DFT results

Q: What does r2SCAN ΔSCF give for Sn substituting for Al in rhombohedral AlLaO₃ [R-3c, rhombohedral] (charge +1, atom: Al with 6 O at 1.90 to 1.91 Å, 5.4 Å from the defect) (remark: such values missed their lab check, which had only other elements)?
A: The Al 2p core-electron binding energy shift (ΔCEBE) relative to the pristine lattice is 0.10 eV, the initial-state contribution to the Al 2p core-level shift relative to the perfect crystal is 0.09 eV and the final-state contribution to the Al 2p core-level shift relative to the perfect crystal is 0.01 eV.

Task: estimate the PBEsol ΔSCF on HSE06 geometries result for an Al atom (bonded to 4 O at 1.74 to 1.82 Å; 4.7 Å from the defect's centre; 1.9 Å into the amorphous Al2O3 from the interface) at interstitial H (charge +1; 1.9 Å into the amorphous SiO2 from the interface) in a stack of a-Al₂O₃/a-SiO₂ stack (remark: atoms' shifts narrowly missed their lab check; one small model of the interface; the frozen core made Al's shifts 12% off in test molecules).
Answer: Al 2p binding energy shift with respect to the same atom without the defect 0.34 eV, initial-state term of ΔE_B(Al 2p) relative to the same atom in the defect-free model 0.29 eV and core-hole screening contribution to the Al 2p shift with respect to the same atom in the absence of the defect 0.05 eV

Task: estimate the PBEsol ΔSCF on r2SCAN geometries result for a pair made of Zn substituting for Al and an O vacancy in α-Al₂O₃ [R-3c, rhombohedral] (charge +1, atom: Al with 5 O at 1.79 to 1.94 Å, 2.1 Å from the defect) (remark: such values missed their lab check, which had only other elements).
Answer: Al 2p core-electron binding energy shift (ΔCEBE) relative to the pristine lattice 0.72 eV

Task: estimate the PBEsol ΔSCF on HSE06 geometries result for an Al atom (bonded to 5 O at 1.81 to 1.91 Å; 2.1 Å from the defect's centre; 1.8 Å into the amorphous Al2O3 from the interface at the Ga face (0001) of GaN) at an O vacancy (charge 0; 0.8 Å into the amorphous Al2O3 from the interface at the Ga face (0001) of GaN) in a stack of Al₂O₃/GaN(0001) interface (remark: atoms' shifts narrowly missed their lab check; one small model of the interface; the glass has partly ordered; the frozen core made Al's shifts 12% off in test molecules).
Answer: Al 2p binding energy shift with respect to the same atom without the defect 0.09 eV, initial-state term of ΔE_B(Al 2p) relative to the same atom in the defect-free model 0.25 eV and core-hole screening contribution to the Al 2p shift with respect to the same atom in the absence of the defect -0.16 eV